First-principles data

Within r2SCAN, oxygen-vacancy-assisted migration of oxygen-site sulfur in rhombohedral LAO (space group R3̄c, rhombohedral) (path: the lowest for long-range travel, charge +2) (remark: rough, as the host's stress is far from linear; a rival form or path lies close; an unconfirmed saddle; it may have changed its form; not checked against measurements) is found to have a migration energy at +1% strain under uniaxial stress along [100], most favorable orientation of 1.226 eV.